With r²SCAN, we obtain for Sr2Cu3Ga5 (Ibam) a spectral width of the indefinite-permittivity range of 0.00 eV and an average interband ε₂ between 800 and 2500 nm of 34.
With r²SCAN, we obtain for Ca2Au3Zn4Ge (P-4m2) a spectral width of the indefinite-permittivity range of 0.00 eV and an average interband ε₂ between 800 and 2500 nm of 42.